Simulation summary

[DFT (PBE)] ZrHf in P-6m2, (11-20) facet, t_film = 8.0 Å: work function = 3.12 eV
[DFT (PBEsol)] Pt2Ti2GeSi in R3m, (11-20) facet, t_film = 6.2 Å: work function = 4.32 eV
[r2SCAN+rVV10+SOC] WNbS4 in Cm, atomically thin sheet, layer number N = 1: work function = 6.06 eV
[DFT (PBEsol)] CrB-type YGe, (010) facet, t_film = 5.4 Å: work function = 2.67 eV
[DFT (PBEsol)] CoPtO2 in R-3m, (11-20) facet, t_film = 7.0 Å: work function = 4.58 eV
[DFT (PBEsol)] Sc2In2AlN5 in C2/m, (100) surface, 13.7 Å film: work function = 5.09 eV
[DFT (PBEsol)] ZrHfCo4Si4 in C2/m, (010) facet, t_film = 7.4 Å: work function = 4.64 eV
[DFT-LDA] FePt, (110) thin film, approximately 8 Å thick: work function = 5.32 eV
[DFT-LDA] titanium disulfide in P-3m1, atomically thin sheet, 4L: work function = 6.07 eV
[RPBE] AuLa in Pm-3m, (110) facet, t_film = 15.8 Å: work function = 2.62 eV
[vdW-DF-C09] NbSTe in R3m, atomically thin sheet, 3L (remark: doubtful): work function = 5.30 eV
[DFT-LDA] MnCaSi in P4/nmm, (100) facet, t_film = 9.7 Å: work function = 3.56 eV
[PBE+D3(BJ)] ZrBaTe6 in Amm2, atomically thin sheet, layer number N = 1 (remark: doubtful): work function = 4.38 eV
[DFT (PBEsol)] SnMn3 in P63/mmc, (0001) facet, t_film = 6.4 Å: work function = 4.54 eV
[r2SCAN meta-GGA] CrB-type CaSi in Cmcm, (100) surface, 13.5 Å film: work function = 3.62 eV
[revTPSS] Zn2CdMgO4 in Amm2, (010) facet, t_film = 12.0 Å: work function = 5.25 eV